Compound  Space group  measured  Functional  Result
As₂CuO₆  C2/m, No. 12  -  HSE06, on the structure from r2SCAN+U  high-frequency dielectric constant 3.92
defect chalcopyrite CdGa2S4  I-4  electronic permittivity = 6.2 (along c, 300 K)  r2SCAN meta-GGA  high-frequency dielectric constant 5.36; lowest zone-center optical phonon frequency 83 cm-1; highest Γ-point phonon frequency including LO–TO splitting 390 cm-1; mean infrared-active phonon frequency 162 cm-1
AlAs₂Na₃  Ibam, No. 72  -  HSEsol  high-frequency dielectric constant 6.45; lowest zone-center optical phonon frequency 61 cm-1; highest Γ-point phonon frequency including LO–TO splitting 369 cm-1
Ag₂S₃  Fdd2, No. 43  -  HSE06 hybrid DFT  high-frequency dielectric constant 4.96; lowest zone-center optical phonon frequency 21 cm-1; highest Γ-point phonon frequency including LO–TO splitting 488 cm-1
AuLaO₃  Pbcm, No. 57  -  r2SCAN meta-GGA  high-frequency dielectric constant 5.26; lowest zone-center optical phonon frequency 55 cm-1; highest Γ-point phonon frequency including LO–TO splitting 682 cm-1; mean infrared-active phonon frequency 159 cm-1
BaTe3  P-421m  -  r2SCANh  high-frequency dielectric constant 9.24; lowest zone-center optical phonon frequency 42 cm-1; highest Γ-point phonon frequency including LO–TO splitting 176 cm-1
wadsleyite (Mg₂O₄Si)  -  -  r2SCAN meta-GGA  high-frequency dielectric constant 2.87; lowest zone-center optical phonon frequency 191 cm-1; highest Γ-point phonon frequency including LO–TO splitting 1042 cm-1
Mg2VO3  Immm  -  HSE06, on the structure from r2SCAN+U  high-frequency dielectric constant 3.69
ClKO₄  F4̄3m, No. 216  -  HSE06 hybrid DFT  high-frequency dielectric constant 1.95; lowest zone-center optical phonon frequency -90 cm-1; highest Γ-point phonon frequency including LO–TO splitting 1203 cm-1
CsAgO  I4/mmm  -  r2SCAN meta-GGA  high-frequency dielectric constant 3.67; lowest zone-center optical phonon frequency 35 cm-1; highest Γ-point phonon frequency including LO–TO splitting 535 cm-1
ordered Mg₀.₂Zn₀.₈Te  P3m1, No. 156  -  HSE06 hybrid DFT  high-frequency dielectric constant 6.74; lowest zone-center optical phonon frequency 16 cm-1; highest Γ-point phonon frequency including LO–TO splitting 296 cm-1
corundum-type In₂O₃  -  In2O3 (Ia-3): electronic permittivity = 4.08 (single crystal)  r2SCANh  high-frequency dielectric constant 4.18; lowest zone-center optical phonon frequency 131 cm-1; highest Γ-point phonon frequency including LO–TO splitting 626 cm-1